titanium(III) oxide (Ti2O3) (Immm) by r2SCAN+U → calculated E_P at the smallest direct gap 0.00 eV, calculated blueshift of the optical absorption onset from the electronic band gap 0.52 eV, birefringence at 589 nm 0.015, n at 589 nm 2.39